The (110) surface of Sc3RhNi2 (P4/mmm) (6.6 Å film) was studied in PET-OMat-S (machine-learned potential), where its surface energy equals 1.3 J/m2.
Within r2SCAN, orthorhombic V3SiC (001) (Pnma) (11.1 Å thick film) is found to have a surface energy of 2.9 J/m2.